Calculated properties

HSE06 gives Zr on Al's site next to interstitial H in alpha-Al2O3 [R-3c] (charge -1, spin 1/2, about C1 symmetry, nucleus: Al with 6 O at 1.83 to 1.98 Å, 3.66 Å from the atom with the most spin) (remark: the isotropic part lacks core polarization) a smallest-magnitude principal value of the ²⁷Al hyperfine tensor of 9.16 MHz, an intermediate-magnitude principal value of the ²⁷Al hyperfine tensor of 9.32 MHz and a largest-magnitude principal component of A(²⁷Al) of 11.1 MHz. HSE06 gives the Sc_Al–Va_N pair in AlN (charge 0, spin 1/2, about Cs symmetry, nucleus: Al with 3 N at 1.88 to 1.90 Å, 2.93 Å from the atom with the most spin) (remark: the isotropic part lacks core polarization) a smallest-magnitude principal value of the ²⁷Al hyperfine tensor of -31.9 MHz, an intermediate-magnitude principal value of the ²⁷Al hyperfine tensor of -35.5 MHz and a largest-magnitude principal component of A(²⁷Al) of -41.7 MHz.